When AlSiSbN4 (R3, #146) is calculated with TM, the mean electron effective mass is 0.38 m_e.